{"formula": "La3FeAu", "sg": "C2/m", "case": "(010) facet, 5.7 Å film", "xc": "r2SCAN+rVV10", "net spin moment [μB per atom]": 0.09}
{"formula": "PuTa2Rh9", "sg": "P-3m1", "xc": "WC", "net spin moment [μB per atom]": 0.26}
{"formula": "AuCoS2", "sg": "R-3m", "case": "(10-10) facet, 3.8 Å film", "xc": "r²SCAN", "net spin moment [μB per atom]": 0.19}
{"formula": "MnNi5", "sg": "P-62m", "xc": "r²SCAN", "net spin moment [μB per atom]": 1.17}
{"formula": "Mg2CoBr6", "sg": "P-31m", "xc": "r2SCAN+rVV10", "net spin moment [μB per atom]": 0.33}
{"formula": "Mn3Al2B2", "sg": "Cmmm", "case": "(100) facet, 4.3 Å film", "xc": "HSE06", "net spin moment [μB per atom]": 1.47}
{"formula": "VRh8", "case": "(100) thin film, about 8 Å thick ({110} on the underlying cubic axes), with Ni for the outermost Rh", "xc": "PBEsol", "net spin moment [μB per atom]": 0.13}
{"formula": "MnCdAl4O8", "sg": "F-43m", "xc": "PBEsol", "net spin moment [μB per atom]": 0.36}
{"formula": "CeSbTe", "case": "(001) thin film, about 9 Å thick, with S for the outermost Te", "xc": "r²SCAN", "net spin moment [μB per atom]": 0.33}
{"formula": "Ti4CoPd", "sg": "P4/mmm", "case": "(101) facet, 11.4 Å film", "xc": "r2SCAN+rVV10", "net spin moment [μB per atom]": 0.18}
{"formula": "Co2Pd6Ni", "sg": "Fmmm", "case": "(100) facet, 3.8 Å film", "xc": "HSE06", "remark": "doubtful: the cells may be in different spin or electronic states, so their differences needn't come from the stated change", "net spin moment [μB per atom]": 0.79}
{"formula": "NiNbO4", "sg": "I41md", "xc": "HISS", "net spin moment [μB per atom]": 0.17}
{"formula": "TiVO4", "sg": "P212121", "xc": "optB88-vdW", "net spin moment [μB per atom]": 0.17}
{"formula": "Fe3Ge", "sg": "Pm-3m", "case": "(311) surface, 6.5 Å film", "xc": "r²SCAN", "net spin moment [μB per atom]": 2.00}
{"formula": "La2Fe4AsPN2", "sg": "Amm2", "xc": "N12-SX", "net spin moment [μB per atom]": 1.26}
{"formula": "NiCu", "sg": "C2/m", "case": "(001) facet, 11.5 Å film", "xc": "r²SCAN", "net spin moment [μB per atom]": 0.22}
{"formula": "FePtCu", "sg": "Imm2", "xc": "AM05", "net spin moment [μB per atom]": 1.08}
{"formula": "alpha-MnO2", "case": "(110) facet, 20.6 Å film", "xc": "HSE06", "remark": "not the ground state", "net spin moment [μB per atom]": 1.00}
{"formula": "Sn2NiF6", "sg": "P-3", "case": "(10-10) surface, 10.1 Å film", "xc": "HSE03", "net spin moment [μB per atom]": 0.22}
{"formula": "SrLaZn2Si2", "case": "(11-20) thin film, about 8 Å thick (on the ordered crystal's own axes), with Gd for the outermost La", "xc": "PBEsol", "net spin moment [μB per atom]": 0.60}
{"formula": "Nd2BiSb3O8I2", "sg": "I4mm", "xc": "HSE06", "net spin moment [μB per atom]": 0.38}
{"formula": "Ca2GdYLi4Pb4", "sg": "C2/m", "xc": "HSE06", "net spin moment [μB per atom]": 0.59}
{"formula": "SrRuFeO6", "sg": "P312", "case": "(11-20) facet, 5.0 Å film", "xc": "r²SCAN", "net spin moment [μB per atom]": 0.44}
{"formula": "MnSi2", "sg": "I4/mmm", "xc": "HISS", "net spin moment [μB per atom]": 0.33}